Simulation summary

With DFT-PBE, we obtain for Pr$_{3}$FeNi$_{7}$Al (space group No. 194) (remark: 4f levels left out) a computed lowest unoccupied minus highest occupied band energy on the Brillouin-zone sampling grid (can exceed the band gap, 0 if smaller than 0.1 eV) of 0.00 eV.
With DFT-PBE, we obtain for Mn$_{7}$Pt$_{15}$Zn$_{6}$ (space group No. 164) a computed lowest unoccupied minus highest occupied band energy on the Brillouin-zone sampling grid (can exceed the band gap, 0 if smaller than 0.1 eV) of 0.00 eV.
Calculations on EuNd$_{2}$Se$_{4}$ (space group No. 122) with PBE+U (remark: 4f levels left out) yield a computed lowest unoccupied minus highest occupied band energy on the Brillouin-zone sampling grid (can exceed the band gap, 0 if smaller than 0.1 eV) of 1.36 eV.
Calculations on Eu$_{2}$MgB$_{2}$O$_{6}$ (space group No. 166) with PBE+U yield a computed lowest unoccupied minus highest occupied band energy on the Brillouin-zone sampling grid (can exceed the band gap, 0 if smaller than 0.1 eV) of 2.29 eV.
With PBE+U, we obtain for Ba$_{3}$HgMnO$_{6}$ (space group No. 167) a computed lowest unoccupied minus highest occupied band energy on the Brillouin-zone sampling grid (can exceed the band gap, 0 if smaller than 0.1 eV) of 1.81 eV.
Calculations on Rb2FeZnF6 (space group R3m) with DFT-r2SCAN yield a computed lowest unoccupied minus highest occupied band energy on the Brillouin-zone sampling grid (can exceed the band gap, 0 if smaller than 0.1 eV) of 0.00 eV.
Calculations on NaCrF$_{4}$ (space group No. 14) with DFT-r2SCAN yield a computed lowest unoccupied minus highest occupied band energy on the Brillouin-zone sampling grid (can exceed the band gap, 0 if smaller than 0.1 eV) of 2.76 eV.
With DFT-r2SCAN, we obtain for Ca$_{3}$TiMn$_{2}$O$_{9}$ (space group No. 164) a computed lowest unoccupied minus highest occupied band energy on the Brillouin-zone sampling grid (can exceed the band gap, 0 if smaller than 0.1 eV) of 1.76 eV.
With DFT-PBE, we obtain for CoAu$_{2}$InP$_{7}$ (space group No. 11) a computed lowest unoccupied minus highest occupied band energy on the Brillouin-zone sampling grid (can exceed the band gap, 0 if smaller than 0.1 eV) of 0.00 eV.
With DFT-r2SCAN, we obtain for V$_{7}$HgO$_{12}$ (space group No. 12) a computed lowest unoccupied minus highest occupied band energy on the Brillouin-zone sampling grid (can exceed the band gap, 0 if smaller than 0.1 eV) of 0.00 eV.
Calculations on Na$_{2}$CoInF$_{7}$ (space group No. 46) with DFT-r2SCAN yield a computed lowest unoccupied minus highest occupied band energy on the Brillouin-zone sampling grid (can exceed the band gap, 0 if smaller than 0.1 eV) of 1.56 eV.
Calculations on La2Ag2V3O10 (space group I4/mmm) with DFT-r2SCAN yield a computed lowest unoccupied minus highest occupied band energy on the Brillouin-zone sampling grid (can exceed the band gap, 0 if smaller than 0.1 eV) of 0.00 eV.
Calculations on K$_{3}$CoO$_{3}$ (space group No. 12) with DFT-r2SCAN yield a computed lowest unoccupied minus highest occupied band energy on the Brillouin-zone sampling grid (can exceed the band gap, 0 if smaller than 0.1 eV) of 1.01 eV.
With DFT-PBE, we obtain for MoMn$_{3}$Cu$_{2}$C (space group No. 227) a computed lowest unoccupied minus highest occupied band energy on the Brillouin-zone sampling grid (can exceed the band gap, 0 if smaller than 0.1 eV) of 0.00 eV.
With DFT-r2SCAN, we obtain for Mg2Cr2Nb2O9 (space group C2) a computed lowest unoccupied minus highest occupied band energy on the Brillouin-zone sampling grid (can exceed the band gap, 0 if smaller than 0.1 eV) of 0.19 eV.
Calculations on hexagonal Laves phase Mn2Co3Ge (space group P63/mmc) with DFT-PBE yield a computed lowest unoccupied minus highest occupied band energy on the Brillouin-zone sampling grid (can exceed the band gap, 0 if smaller than 0.1 eV) of 0.00 eV.
With PBE+U, we obtain for Fe2Nb2O7 (space group Ima2) a computed lowest unoccupied minus highest occupied band energy on the Brillouin-zone sampling grid (can exceed the band gap, 0 if smaller than 0.1 eV) of 2.24 eV.
Calculations on Cr2MnB (space group Pnma) with DFT-PBE yield a computed lowest unoccupied minus highest occupied band energy on the Brillouin-zone sampling grid (can exceed the band gap, 0 if smaller than 0.1 eV) of 0.00 eV.
With PBE+U, we obtain for CdFeZnF$_{6}$ (space group No. 9) a computed lowest unoccupied minus highest occupied band energy on the Brillouin-zone sampling grid (can exceed the band gap, 0 if smaller than 0.1 eV) of 1.60 eV.
With PBE+U, we obtain for CoRh$_{2}$O$_{4}$ (space group No. 227) a computed lowest unoccupied minus highest occupied band energy on the Brillouin-zone sampling grid (can exceed the band gap, 0 if smaller than 0.1 eV) of 1.01 eV.
With DFT-PBE, we obtain for Co2 Ge1 Nd1 (space group #62) (remark: 4f levels left out) a computed lowest unoccupied minus highest occupied band energy on the Brillouin-zone sampling grid (can exceed the band gap, 0 if smaller than 0.1 eV) of 0.00 eV.
Calculations on Rb2NaMnF6 (space group I4/mmm) with DFT-r2SCAN yield a computed lowest unoccupied minus highest occupied band energy on the Brillouin-zone sampling grid (can exceed the band gap, 0 if smaller than 0.1 eV) of 0.90 eV.
With PBE+U, we obtain for K$_{2}$Mn$_{2}$Sb$_{2}$O$_{7}$ (space group No. 164) a computed lowest unoccupied minus highest occupied band energy on the Brillouin-zone sampling grid (can exceed the band gap, 0 if smaller than 0.1 eV) of 0.00 eV.
Calculations on Sr$_{2}$Fe$_{2}$GeO$_{7}$ (space group No. 4) with DFT-r2SCAN yield a computed lowest unoccupied minus highest occupied band energy on the Brillouin-zone sampling grid (can exceed the band gap, 0 if smaller than 0.1 eV) of 2.27 eV.
Calculations on EuRu4Ni5Si4 (space group I4/mcm) with PBE+U yield a computed lowest unoccupied minus highest occupied band energy on the Brillouin-zone sampling grid (can exceed the band gap, 0 if smaller than 0.1 eV) of 0.00 eV.
Calculations on Na$_{3}$Cr$_{2}$CoO$_{6}$ (space group No. 12) with DFT-r2SCAN yield a computed lowest unoccupied minus highest occupied band energy on the Brillouin-zone sampling grid (can exceed the band gap, 0 if smaller than 0.1 eV) of 1.69 eV.
With PBE+U, we obtain for Ag$_{2}$FeMn$_{3}$O$_{8}$ (space group No. 26) a computed lowest unoccupied minus highest occupied band energy on the Brillouin-zone sampling grid (can exceed the band gap, 0 if smaller than 0.1 eV) of 0.25 eV.
With DFT-r2SCAN, we obtain for MnAs2F12 (space group I-42d) a computed lowest unoccupied minus highest occupied band energy on the Brillouin-zone sampling grid (can exceed the band gap, 0 if smaller than 0.1 eV) of 3.40 eV.
Calculations on Sr4Pd4NiP5 (space group Cmcm) with DFT-PBE yield a computed lowest unoccupied minus highest occupied band energy on the Brillouin-zone sampling grid (can exceed the band gap, 0 if smaller than 0.1 eV) of 0.00 eV.
With DFT-PBE, we obtain for DyMn2CoSi2 (space group Cmmm) (remark: 4f levels left out) a computed lowest unoccupied minus highest occupied band energy on the Brillouin-zone sampling grid (can exceed the band gap, 0 if smaller than 0.1 eV) of 0.00 eV.
Calculations on Co1 Cu1 F6 Mn1 (space group #163) with PBE+U yield a computed lowest unoccupied minus highest occupied band energy on the Brillouin-zone sampling grid (can exceed the band gap, 0 if smaller than 0.1 eV) of 0.00 eV.
Calculations on Mn$_{2}$SnO$_{5}$ (space group No. 63) with DFT-r2SCAN yield a computed lowest unoccupied minus highest occupied band energy on the Brillouin-zone sampling grid (can exceed the band gap, 0 if smaller than 0.1 eV) of 0.61 eV.